- Y4Ti3GeO14 (space group R-3m), V on Ti's site, in the growth that favours it most: r²SCAN with HSE06 band edges formation energy E_f of the defect with charge +1 for a Fermi level at the top of the valence band -1.93 eV, formation energy E_f of the defect with charge 0 for a Fermi level at the top of the valence band 0.43 eV, formation energy E_f of the defect with charge -1 for a Fermi level at the top of the valence band 3.57 eV